Computed values

Q: What does HSE06 ΔSCF on r²SCAN+rVV10 geometries give for a Cl atom (bonded to Si of the surface) of reacted PCl3 (split into Cl2P (on Si) and Cl (on Si)) on Si(100)-(2×1), with one OH and one H on each dimer, and every OH on the same side of the row (coverage 0.85 per nm²) (remark: its lab check passed, but had no case like this; the surface is metastable, as it has a lower form; other products may be lower)?
A: The core-level Cl 2p3/2 binding energy (from the vacuum level of the adsorbate-free surface, calibrated to one measured line) is 203.89 eV.

Q: What does PBEsol ΔSCF on r²SCAN+rVV10 geometries give for a Cl atom (bonded to Zn of the surface) of reacted Si2Cl6 (split into Cl5Si2 (on O) and Cl (on Zn)) on hydroxyl-terminated wurtzite ZnO(0001) with bridging OH at a surface density of 5.6 nm⁻² (surface coverage 0.92 nm⁻²) (remark: its lab check passed, but had no case like this; the slab has an unscreened polarization field; the slab's own field lowers the top's lines by roughly 0.2 eV against the substrate's; other products may be lower)?
A: The core-level Cl 2p3/2 binding energy (from the vacuum level of the adsorbate-free surface, calibrated to one measured line) is 201.56 eV.

Q: What does RPBE ΔSCF on r²SCAN+rVV10 geometries give for a Cl atom (bonded to Mo, and to Ta of the surface; Cl-Mo 2.42 Å, Cl-surface Ta 2.40 Å) of intact adsorbed MoOCl4 on TaN(100) (cubic, clean, distorted) (surface coverage 0.65 nm⁻²) (remark: its lab check passed, but had no case like this; the thin slab distorts; the surface is metastable, as it has a lower form; partly dissociated, with a bond stretched by over 18%; the slab is probably too thin, so it may be 0.4 eV off; at best metastable, as a reacted form is lower)?
A: The core-level Cl 2p3/2 binding energy (from the Fermi level, calibrated to one measured line) is 199.36 eV.

Task: estimate the r²SCAN ΔSCF on r²SCAN+rVV10 geometries result for a Cl atom (in Cl2Si; bonded to Si; accepting an H bond from O; Cl-Si 2.23 Å) of the adsorbed product of the step O-H* + O-SiCl3* → (O)2SiCl2* + HCl (earlier: SiCl4 binds at O-H and loses Cl as HCl) on hydroxylated (0001) surface of α-Al2O3 with a bridging OH density of 15.3 nm⁻² (surface coverage 0.73 nm⁻²) (remark: its lab check passed, but had no case like this; the product may have lower forms).
Answer: core-level Cl 2p3/2 binding energy (from the vacuum level of the adsorbate-free surface, calibrated to one measured line) 202.64 eV

Task: estimate the HSE06 ΔSCF on r²SCAN+rVV10 geometries result for a Cl atom (bonded to Si; one of 3 alike) of intact adsorbed SiCl4 on bare β-Si3N4(10-10) (coverage 0.76 per nm²) (remark: its lab check passed, but had no case like this; at best metastable, as a reacted form is lower).
Answer: core-level Cl 2p3/2 binding energy (from the vacuum level of the adsorbate-free surface, calibrated to one measured line) 206.76 eV

Q: What does HSE06 ΔSCF on r²SCAN+rVV10 geometries give for a Cl atom (bonded to 2 Ga of the surface) of reacted SiMe3Cl (split into C3H9Si (on O) and Cl (on Ga)) on bare β-Ga2O3(010) (coverage 0.73 per nm²) (remark: its lab check passed, but had no case like this; the surface is metastable, as it has a lower form; other products may be lower)?
A: The core-level Cl 2p3/2 binding energy (from the vacuum level of the adsorbate-free surface, calibrated to one measured line) is 205.37 eV.

Task: estimate the r²SCAN ΔSCF on r²SCAN+rVV10 geometries result for a Cl atom (in Cl2Mo; bonded to Mo; Cl-Mo 2.24 Å) of the adsorbed product of the step O-H* + (O)2MoCl3* → (O)3MoCl2* + HCl (earlier: MoCl5 binds at O-H and loses Cl as HCl, then the grafted group loses Cl as HCl to another O-H) on a-SiO2 with OH coverage of 4.1 nm⁻² (surface coverage 0.69 nm⁻²) (remark: its lab check passed, but had no case like this; one small patch, and a learned potential made the glass; the surface is metastable, as it has a lower form; the product may have lower forms).
Answer: core-level Cl 2p3/2 binding energy (from the vacuum level of the adsorbate-free surface, calibrated to one measured line) 205.41 eV

Task: estimate the r²SCAN ΔSCF on r²SCAN+rVV10 geometries result for a Cl atom (in Cl3Ti; bonded to Ti) of the adsorbed product of the step TiCl4 → TiCl3* + Cl* on clean W(110) surface (surface coverage 0.88 nm⁻²) (remark: its lab check passed, but had no case like this; the product may have lower forms).
Answer: core-level Cl 2p3/2 binding energy (from the Fermi level, calibrated to one measured line) 198.30 eV